First-principles data

Calculations on a Ga atom (bonded to 4 O; 3.62 Å from the defect) at an O vacancy holding one H (charge +1; as H on metal; the missing O was bonded to 1 In and 2 Ga; nearest metals Ga at 1.6 Å, In at 2.2 Å, Ga at 2.8 Å, In at 3.4 Å and Ga at 3.6 Å) in amorphous In-Ga oxide (In:Ga = 1:1) with LAK on r2SCAN geometries (remark: such values missed their lab check; a learned potential made the glass; includes a lasting rearrangement of the glass) yield a ⁷¹Ga C_Q of -18.9 MHz. With HSE06, we obtain for a Si vacancy near the interface of nitrided SiO2 on the polar faces of 4H-SiC (5.8 Å into the 4H-SiC from interface 1, the Si face, (0001), of 4H-SiC against nitrided SiO2, at a site bonded to 4 C) (remark: one site in one model; this method missed its lab check) an ε(-1/-2) − E_VBM, 4H-SiC of 2.30 eV, a depth of the -1/-2 charge transition level below the conduction band edge of 4H-SiC of 0.83 eV, a thermodynamic charge-state transition energy (-1/-2) measured from the valence band top of amorphous SiO2 of 4.79 eV and a CTL (-1/-2) depth below the a-SiO2 CBM of 2.68 eV. Calculations on Mg3Pt (P63cm) (r2SCAN structure) with r2SCAN+SOC yield a ballistic conductance per unit area across the (0001) plane of 0.409 ×10¹⁵ S/m², a ballistic conductance per unit area across the (10-10) plane of 0.468 ×10¹⁵ S/m², a ballistic conductance per unit area across the (11-20) plane of 0.476 ×10¹⁵ S/m² and a ballistic conductance per unit area across the (10-11) plane of 0.476 ×10¹⁵ S/m². With transition-state theory on r2SCAN+rVV10, we obtain for an isolated Fe adatom on siloxane-terminated α-quartz SiO2(0001) (remark: this method missed its lab check on barriers; a lower route may have been missed; the prefactor is assumed, and may be tenfold off) a surface-diffusion hop rate per path, lowest-barrier direction, 25 °C of 3.4e+10 s⁻¹ and a surface-diffusion hop rate per path, lowest-barrier direction, 100 °C of 1.2e+11 s⁻¹. With r2SCAN+rVV10, we obtain for a slab model of the antipolar orthorhombic Pbca Hf0.5Zr0.5O2 (001) surface (free-standing, 6 cation layers) (indexed on a 10.0 × 5.2 × 5.1 Å cell, Hf and Zr in alternate planes, at +3% biaxial strain, bare) (remark: not checked against measurements; it may have no barrier to the lower form; only metastable) an average cation Bader charge in cation layer 1 (counted from the surface with the higher vacuum level) of 2.59 e, an average cation Bader charge in cation layer 2 (counted from the surface with the higher vacuum level) of 2.66 e, an average cation Bader charge in cation layer 3 (counted from the surface with the higher vacuum level) of 2.67 e, an average cation Bader charge in cation layer 4 (counted from the surface with the higher vacuum level) of 2.67 e, an average cation Bader charge in cation layer 5 (counted from the surface with the higher vacuum level) of 2.66 e and an average cation Bader charge in cation layer 6 (counted from the surface with the higher vacuum level) of 2.59 e. With r²SCAN, we obtain for an In atom (neighbours O at 2.10, 2.12, 2.14, 2.15 and 2.18 Å; nearest metal Zn at 3.10 Å; 4.58 Å from the defect) at an O vacancy with one H 3.3 Å away (charge 0; as H on metal; the missing O was bonded to 1 Ga and 3 Zn; the metals nearest to the vacant site are Ga at 1.7 Å, In at 1.9 Å, Zn at 2.2 Å, Ga at 3.3 Å and In at 3.8 Å) in amorphous In-Ga-Zn oxide (In:Ga:Zn = 3:2:1) (remark: a learned potential made the glass; this form is never the stable one in HSE06) an integrated s spin density within the atom's PAW sphere of 0.003 electrons, an on-site p spin magnetisation within the PAW radius of 0.002 electrons and a local d spin magnetization in the PAW sphere of 0.001 electrons. With rev-vdW-DF2, we obtain for the band of the bend of CH bonded to two C and W (mixed with the bend of CH bonded to two C and three W; C-C stretch of CH bonded to two C and W; the higher in wavenumber of 2 such; one mode per cell) at the reacting site after the step RuCp2 → Ru(C5H5)* + C5H5* on bare W(110) (1.1 nm² cell) (remark: such values missed their lab check in r2SCAN+rVV10; the product may have lower forms) a harmonic normal-mode frequency of 982 1/cm. With r²SCAN, we obtain for a Zn atom (bonded to 5 O; to 4 O without the defect; 2.54 Å from the defect) at an O vacancy holding two H (charge +2; as one H on metal and a hydroxyl; the missing O was bonded to 3 In and 1 Zn; nearest metals Zn at 1.7 Å, In at 2.0 Å, In at 2.6 Å, In at 3.0 Å and In at 3.6 Å) in amorphous In-Zn oxide (In:Zn = 1:3) (remark: not checked against measurements; a learned potential made the glass; without the cell's charged background, about 0.2 eV higher per unit of positive charge; with the core hole its sign may differ) an initial-state contribution to the Zn 1s binding energy shift from the average over Zn atoms in the defect-free film of -0.08 eV and a defect-induced initial-state shift in the Zn 1s binding energy of the same atom of 0.09 eV. Calculations on a shorted capacitor of wurtzite Ga0.67Sc0.33N (0001) between W(110) electrodes (8 cation planes thick, ordered alloy with zigzag chains of the rarer cation, bcc W strained to fit the film, single domain) with RPBE on r2SCAN+rVV10 geometries (remark: not checked against measurements; an interface reacted) yield an out-of-plane E-field in the film (negative if depolarizing) of 3.5 MV/cm. With r²SCAN, we obtain for an In atom (neighbours O at 2.07, 2.11, 2.22 and 2.32 Å; H at 1.97 Å; nearest metal In at 3.33 Å; 1.97 Å from the defect) at an O vacancy holding one H (charge -1; as H on metal; the missing O was bonded to 4 In; nearest metals In at 2.0 Å, In at 2.3 Å, In at 2.3 Å, In at 2.3 Å and In at 3.6 Å) in amorphous indium gallium oxide with an atomic In:Ga ratio of 3:1 (remark: not checked against measurements; a learned potential made the glass; it may ionize in a larger cell; metals trap two of the electrons, and in HSE06 such forms are almost never as stable as charge +1; without the cell's charged background, about 0.2 eV higher per unit of positive charge; with the core hole its sign may differ) an initial-state contribution to the In 1s binding energy shift from the average over In atoms in the defect-free film of 0.78 eV and a defect-induced initial-state shift in the In 1s binding energy of the same atom of 0.39 eV. Calculations on AlCp adsorbed on Al/Ru-terminated RuAl(110) with RPBE//rev-vdW-DF2 (remark: the same calculation in rev-vdW-DF2 missed its lab check; an adsorbate's ring lies on the surface, and has nearly left its metal) yield a formation energy (against AlCp(g)) of -1.53 eV and a formation energy with Al(s), CH4(g) and H2(g) as reference states of 5.69 eV. With PBEsol, we obtain for an SnS-type monolayer of Sn2SeTe (Sn and Se above, Sn and Te below) (in a form with no polar shift, on the polar form's lattice) (remark: not checked against measurements) an energy referenced to the polar state of 13.85 meV per 4-atom cell.